Formula; Space group; System; Method; Remark; Result
surface reaction CH₃CHCH₂(ads) → CH₂CHCH₂(ads) + H(ads) on Al/Co-terminated CoAl(110) initially covered with AlCl at 6.6 per nm²; -; slab area 0.91 × 10⁻¹⁴ cm² per cell; RPBE//rev-vdW-DF2; "not checked against measurements; an adsorbed state may be short-lived"; Δ_rE for separately adsorbed species 0.27 eV
NbN; Fm3̄m; tensile axis [100], superimposed isotropic tension held at 2 GPa, remaining stresses relaxed, with the hydrostatically expanded crystal as the stress and strain reference; r2SCAN meta-GGA; in r2SCAN the structure is unstable, or nearly so, even before it's strained; lateral strain in the [010] direction at 15% elongation -2.5 %
dissociation of adsorbed SiH₃Cl into SiH₂Cl* and H* on Si-terminated MoSi₂(112) (tetragonal phase) bearing 2.4 (CH₃)₃CN per nm²; -; slab area 1.65 × 10⁻¹⁴ cm² per cell; optB88-vdW//rev-vdW-DF2; the same calculation in rev-vdW-DF2 missed its lab check on clean surfaces' barriers; "activation energy from the adsorbed reactant 0.65 eV; activation energy of the reverse reaction from the separately adsorbed products 1.45 eV; E_TS relative to the gas-phase reactant 0.20 eV"
hydroxylated α-cristobalite SiO₂(101) (single silanols, 4.9 OH/nm²); -; "reaction Y-O-H* + InMe3 → Y-O-InMe2* + CH4 (next cycle's ligand exchange; following O-H* + YCp3 → O-Y(C5H5)2* + CpH and then O-Y(C5H5)2* + H2O → O-Y(C5H5)(OH)* + CpH and then O-Y(C5H5)(OH)* + H2O → O-Y(OH)2* + CpH; the grafted Y is bonded to three O and one OH of the surface), simulation box cross-sectional area: 1.63 nm2"; transition-state theory on HSE06-D3(BJ)//r²SCAN+rVV10; "r2SCAN+rVV10 missed its lab check on barriers; a surface group had already gained or lost an atom, unlike in the equation; the reference surface relaxed to a lower form; the starting fragment isn't quite the equation's"; log10 of the rate constant (s⁻¹) for reaction from the adsorbed state at 400 °C 4.3